formula & space group & system & functional & result \\
\hline
MnPbF$_6$ & R$\bar{3}$, rhombohedral & - & HSE & band gap by HSE06 1.39 eV \\
CuLi$_2$BN$_2$ & C2/m, monoclinic & - & r2SCAN+rVV10 & net magnetic moment 0.00 μB/atom \\
NiLaC$_2$ & Cmcm, orthorhombic & - & r²SCAN & shear modulus 83 GPa; Young's modulus 209 GPa \\
UNS & P4/nmm, tetragonal & compare: unasked & RPBE & band gap in RPBE 0.00 eV \\